First-principles data

r²SCAN+rVV10 predicts that monoclinic C6H14N8O10S in C2/c, #15 has an energy spacing of the two uppermost valence bands of 0.00 eV.
DFT (r2SCAN) gives orthorhombic InLuO3 in Pnma, #62 an energy spacing of the two uppermost valence bands of 0.07 eV.
DFT (r2SCAN) predicts that Sn2Nb2O7 in Fd-3m has an energy spacing of the two uppermost valence bands of 0.00 eV.
DFT (r2SCAN) gives hexagonal PdRb2F6 in P6_3mc, #186 an energy spacing of the two uppermost valence bands of 0.00 eV.
r²SCAN+rVV10 predicts that monoclinic GaK3S3 in C2/m, #12 has an energy spacing of the two uppermost valence bands of 0.06 eV.
r²SCAN+rVV10 gives triclinic C9H11NOS in P-1, #2 an energy spacing of the two uppermost valence bands of 0.11 eV.
r²SCAN+rVV10 gives trigonal MgTlNaCl6 in P-31c, #163 an energy spacing of the two uppermost valence bands of 0.00 eV.
r²SCAN+rVV10 predicts that orthorhombic Y2BaTe4 in Pnma, #62 has an energy spacing of the two uppermost valence bands of 0.13 eV.
r²SCAN+rVV10 gives monoclinic C14H4Cl2N2O6 in P2_1/c, #14 an energy spacing of the two uppermost valence bands of 0.00 eV.
DFT (r2SCAN) gives triclinic disodium dimolybdate (Na2Mo2O7) in P-1, #2 an energy spacing of the two uppermost valence bands of 0.00 eV.
DFT (r2SCAN) predicts that orthorhombic Cs3BF6 in Cmc2_1, #36 has an energy spacing of the two uppermost valence bands of 0.00 eV.
r²SCAN+rVV10 predicts that trigonal ThGeI6 in P-31m, #162 has an energy spacing of the two uppermost valence bands of 0.61 eV.